Ga3Al3B2As8 (space group R3m) was studied in r²SCAN, where its computed VBM–CBM gap equals 0.39 eV. Gd₃ScO (space group Pm-3m, No. 221) (at 3 GPa) was studied in HISS (remark: not the ground state), where its computed VBM–CBM gap equals 0.00 eV.